We ran DFT-LDA on a 2D form of rhombohedral MnNiSTe (space group R3m, No. 160) (2 monolayers) (remark: doubtful) and found that its E_vac − EF is 4.9 eV. We ran DFT (PBEsol) on the tetragonal VPt₃Zn₂(101) surface (space group P4/mmm, No. 123) (film thickness 10.7 Å) and found that its E_vac − EF is 4.9 eV. We ran DFT (r2SCAN) on the (110) surface of BaMg (space group P4/mmm) (12.2 Å film) and found that its E_vac − EF is 2.5 eV. We ran r2SCAN+D3(BJ)-ATM on the hexagonal ZrCuSn(11-20) surface (space group P6₃mc, No. 186) (film thickness 6.6 Å) and found that its E_vac − EF is 4.3 eV. We ran BEEF-vdW on the hexagonal Sc₄InGaN₂(11-20) surface (space group P-6m2, No. 187) (film thickness 8.0 Å) and found that its E_vac − EF is 3.2 eV. When the rhombohedral Ti₂Cr₂C₃N(11-20) surface (space group R-3m, No. 166) (film thickness 7.3 Å) is calculated with r2SCAN+rVV10, the E_vac − EF is 4.3 eV. When the hexagonal TiCuAl(11-20) surface (space group P-6m2, No. 187) (film thickness 6.3 Å) is calculated with hybrid DFT (HSE06), the E_vac − EF is 4.4 eV. Experimentally, HfSi2 (Cmcm) has a work function of 4.51 eV (298 K). We ran DFT-LDA on the (11-20) surface of HfSi2 (space group P6222) (10.6 Å film) and found that its E_vac − EF is 3.5 eV. We ran r2SCAN+rVV10 on the hexagonal MgScCu₂(10-10) surface (space group P6₃/mmc, No. 194) (film thickness 11.4 Å) and found that its E_vac − EF is 3.8 eV. We ran WC on the (110) surface of Ba3SrCa2 (space group P4/mmm) (6.6 Å film) (remark: doubtful) and found that its E_vac − EF is 1.1 eV. We ran r2SCAN-L on a 2D form of monoclinic Hf₂TaSe₆ (space group C2/m, No. 12) (2 monolayers) (remark: doubtful) and found that its E_vac − EF is 4.9 eV. When the trigonal Ta₂V₂CN₃(11-20) surface (space group P3m1, No. 156) (film thickness 6.2 Å) is calculated with DFT (r2SCAN), the E_vac − EF is 4.2 eV.